LDA gives ZnHgS2 (P-4m2) (remark: doubtful: it includes the strain energy of another functional's geometry) an energy of mixing from ZnS and HgS in the F-43m structure of 18.76 meV/atom. HSE06 gives ZnHg3S4 (P-43m) (remark: doubtful: it includes the strain energy of another functional's geometry) an energy of mixing from ZnS and HgS in the F-43m structure of 10.82 meV/atom.